DFT results

HfZrCuAgSn4 (Pmm2, no. 25), superlattice with 1/1 periodicity / r²SCAN / average bond length from Ag to its 12 closest atoms 2.973 angstrom
Ag5Pd5Sn2 (Pmma, no. 51), superlattice with 2/2 periodicity / r²SCAN / average bond length from Ag to its 12 closest atoms 2.911 angstrom